Computed values

An O atom (bonded to 1 In, 1 Ga and 2 Zn at 1.91 to 2.17 Å) in InGaZnO4 (amorphous, low density, 5.24 g/cm³) (pristine, quenched model 6) was studied in LAK on r2SCAN geometries (remark: such values missed their lab check; a learned potential made the glass; the sign means little, as η is near 1), where its quadrupole coupling C_Q of ¹⁷O equals 2.59 MHz.